Computed values

We ran HSE06 on r2SCAN geometries on an H atom (of a hydroxyl; nearest O at 0.975 and 2.10 Å; its O has In at 2.15 Å (which has 6 O), Zn at 2.25 Å (5 O), In at 2.31 Å (6 O)) at interstitial H (charge -1; as a hydroxyl; nearest metals Ga at 2.7 Å, In at 2.8 Å, In at 2.8 Å, Zn at 2.9 Å and In at 2.9 Å) in InGaZnO4 (amorphous) (remark: such values missed their lab check, which had only other elements; a learned potential made the glass; it may ionize in a larger cell; metals trap two of the electrons, and in HSE06 such forms are almost never as stable as charge +1) and found that its ²H QCC (C_Q) is 0.266 MHz and its EFG asymmetry parameter η is 0.02.